K diffusing by the vacancy mechanism in HfB₂ (hafnium diboride) (P6/mmm) (Hf-site substitutional–vacancy pair, vacancy also on the Hf site) was studied in PBEsol on r2SCAN geometries (remark: not checked against measurements; activation energies built on it missed their lab check), where its barrier to migration parallel to the (001) plane equals 5.44 eV, its upper bound on the migration barrier for three-dimensional diffusion equals 8.88 eV and its maximum saddle-point energy of the dopant-moving jumps, with the lowest dopant–vacancy pair as zero equals 1.99 eV.